{"compound": "clean amorphous InGaZnO₄", "system": "surface Zn atom (bonded to 3 O, and to Cl of the adsorbate; 1.6 Å below the adsorbate-free surface's top heavy atom) beside intact adsorbed ZnCl2, surface concentration Γ = 0.86 nm⁻²", "method": "r2SCAN ΔSCF on r2SCAN+rVV10 geometries", "remark": "its lab check passed, but had no case like this; one small patch, and a learned potential made the glass; its calibration, in a metal, may not carry over", "Zn 2p3/2 BE (vs. E_vac of the adsorbate-free surface, one-point calibration to experiment) [eV]": 1027.81}